Calculated properties

compound, symmetry, system, method, result, experiment
Li2ReSe3, R-3c, -, DFT-PBEsol, density of states within about 0.4 eV of the Fermi level 0.508 states/eV per atom, -
NbO2, I41/amd, -3% biaxial strain in the (001) plane, AM05, calculated band gap 0.00 eV, unstrained NbO2 (I41/a): band gap = 0.88 eV